Calculated properties

compound	space group	system	method	remark	result
PdAl2	Fm-3m, No. 225	-	DFT-r2SCAN	-	density of states within about 0.4 eV of the Fermi level 0.367 states/eV per atom
HfVZrCrN4	Pmm2, No. 25	-	DFT-PBEsol	-	density of states within about 0.4 eV of the Fermi level 0.474 states/eV per atom; spin polarisation near the Fermi level 20.93 %; shear modulus (Hill average) 155.0 GPa; Young's modulus (Hill average) 388.1 GPa; highest zone-centre vibration of the computed cell 594.3 cm⁻¹; largest spin moment on one atom 2.163 μB
La2Au3Zn6	P31m, No. 157	neutral gold-on-zinc antisite defect (8-fold site), 33-atom cell	r2SCAN+D4	-	density of states within about 0.4 eV of the Fermi level 0.532 states/eV per atom
Sc2RhGeSi	C2/m, No. 12	neutral scandium vacancy (6-fold site), 30-atom cell	DFT-PBEsol	-	density of states within about 0.4 eV of the Fermi level 0.539 states/eV per atom
ZrCu2Ga	P63/mmc, No. 194	niobium on the zirconium site, 1 in 8	DFT-HSE06	-	density of states within about 0.4 eV of the Fermi level 0.310 states/eV per atom
Zr5Pb3	P63/mcm, No. 193	-	DFT-PBEsol	-	density of states within about 0.4 eV of the Fermi level 0.711 states/eV per atom
Fe2CoPd9	P4/mmm, No. 123	-	DFT-PBEsol	-	density of states within about 0.4 eV of the Fermi level 1.141 states/eV per atom; spin polarisation near the Fermi level -53.80 %; largest spin moment on one atom 3.288 μB
La2Rh3AuSb4	P-4m2, No. 115	neutral gold-on-antimony antisite defect (site 3 of 3), 30-atom cell	DFT-r2SCAN	-	density of states within about 0.4 eV of the Fermi level 0.491 states/eV per atom
Mo2Ir5Pt	Amm2, No. 38	tungsten on the molybdenum site (site 2 of 2), 1 in 8	DFT-HSE06	-	density of states within about 0.4 eV of the Fermi level 0.545 states/eV per atom
NiAs-type PtSn	P63/mmc, No. 194	silicon on the tin site, 1 in 24	vdW-DF2	-	density of states within about 0.4 eV of the Fermi level 0.457 states/eV per atom
NbIr7	Fm-3m	Ag substituting for Ir (next to 12 Ir), 1 in 28	DFT-PBEsol	-	density of states within about 0.4 eV of the Fermi level 0.722 states/eV per atom
ordered Zr0.25Ti0.75Fe	P4/mmm, No. 123	neutral iron vacancy, 32-atom cell	vdW-DF-cx	-	density of states within about 0.4 eV of the Fermi level 0.522 states/eV per atom
SrPtAl6	P4/mmm	Pd substituting for Pt, 1 in 4	SG4	-	density of states within about 0.4 eV of the Fermi level 0.294 states/eV per atom
Ti3Bi	C2, No. 5	neutral native titanium interstitial, 32-atom cell	DFT-PBEsol	-	density of states within about 0.4 eV of the Fermi level 1.134 states/eV per atom
Ta3Ti2C5	R-3m, No. 166	-	DFT-PBEsol	-	density of states within about 0.4 eV of the Fermi level 0.291 states/eV per atom
Mn6B2Si	Immm, No. 71	-	DFT-HSE06	-	density of states within about 0.4 eV of the Fermi level 0.575 states/eV per atom
Zr3PdZn2	P4/mmm, No. 123	-	DFT-HSE06	-	density of states within about 0.4 eV of the Fermi level 0.628 states/eV per atom
Mg4Au3Bi	R-3m	-	DFT-r2SCAN	-	density of states within about 0.4 eV of the Fermi level 0.262 states/eV per atom
YAgAl	P-6m2, No. 187	neutral yttrium vacancy (site 1 of 2), 36-atom cell	OFR2	doubtful: a label or description may not fit the structure that was computed	density of states within about 0.4 eV of the Fermi level 0.582 states/eV per atom
Y2Ir4Ge3Si	P-4m2	neutral Ir vacancy (site 1 of 3), 30-atom cell	DFT-HSE06	-	density of states within about 0.4 eV of the Fermi level 0.400 states/eV per atom
Heusler TiCo2Al	Fm-3m, No. 225	yttrium on the titanium site, 1 in 8	DFT-PBEsol	-	density of states within about 0.4 eV of the Fermi level 0.583 states/eV per atom; spin polarisation near the Fermi level 35.46 %; net spin moment of the cell 6.676 μB; largest spin moment on one atom 0.521 μB
SrCuP	P-6m2, No. 187	neutral copper-on-phosphorus antisite defect, 24-atom cell	PBEsol+D3	-	density of states within about 0.4 eV of the Fermi level 0.347 states/eV per atom
Ta3WCu4Al4	Cm, No. 8	neutral copper-on-aluminum antisite defect (next to 2 Al, 4 Cu and 6 Ta), 36-atom cell	DFT (LDA)	doubtful: the average over energy may be far from the value at the Fermi level itself, and can even change the other way	density of states within about 0.4 eV of the Fermi level 0.559 states/eV per atom
Hf4NiSi	I422, No. 97	-	BEEF-vdW	-	density of states within about 0.4 eV of the Fermi level 1.044 states/eV per atom